First-principles data

We ran hybrid DFT (HSE06) on RuIr8As23 (space group #6) and found that its theoretical band gap is 0.7 eV. When thorium(II) chloride (space group #194) is calculated with hybrid DFT (HSE06), the theoretical band gap is 0.8 eV. When MgZn2Te3 (space group #44) is calculated with DFT (r2SCAN), the theoretical band gap is 2.1 eV. We ran hybrid DFT (HSE06) on TaVO5 (space group Pnma) and found that its theoretical band gap is 3.6 eV. We ran DD-RSH-CAM with spin-orbit coupling on InSiSe3 (space group #162) and found that its theoretical band gap is 1.9 eV. We ran hybrid DFT (HSE06) on BaGa2As2 (space group #14) and found that its theoretical band gap is 1.7 eV. When Rb5As2Br2 (space group #64) is calculated with hybrid DFT (HSE06), the theoretical band gap is 0.6 eV. When LiMnVO4 (space group #63) is calculated with DFT (r2SCAN), the theoretical band gap is 1.8 eV.